DFT results

At the r2SCAN level, Ca2N2S (C2/c) shows a CBM effective mass of 1.30 m_e.
At the r²SCAN+U shifted to the HSE06 gap level, CeMn3Cr4O12 (Im-3) shows a long-wavelength limit of the optical refractive index n∞ of 2.29, a clamped-ion dielectric permittivity ε(∞) of 5.26, a 589 nm refractive index of 2.39, a photon energy hν at the 1 per micron onset of direct absorption of 3.21 eV, a calculated absorption edge offset above Eg of 0.92 eV and a photon energy hν at the 10 per micron onset of direct absorption of 3.67 eV.